According to r2SCAN meta-GGA, Mg-doped Al Σ5 (210)[001] symmetric tilt grain boundary (fcc) (substitutional at the most open Al site, one solute per 0.89 nm²) (remark: this method missed its lab check) has an E$_{seg}$ relative to a substitutional site in bulk Al (negative if bound) of -0.41 eV.